| Compound | Symmetry | Theory | Remark | Result |
|---|---|---|---|---|
| Al3As3InP | Pm | PBEsol | - | computed E_gap 1.02 eV |
| TiCrN2 (titanium chromium nitride) | P4/mmm | PBE | doubtful: it includes the strain energy of another functional's geometry | ΔEf -1.08 eV/atom |
| CuGeN4Sc2 | P-6m2 | PBE | - | ΔEf -0.48 eV/atom |
| CaTi4Se8 (calcium titanium selenide) | R-3m | HSE03 | - | computed E_gap 0.00 eV |